Calculated properties

A random distribution of S on the Ru sublattice of hexagonal Ru (space group P63/mmc) (3.1 defects per 100 lattice sites) was studied in PBEsol, where its d_min(S–S) equals 3.13 Å, its shortest S–Ru distance equals 2.28 Å and its d_min(Ru–Ru) equals 2.55 Å.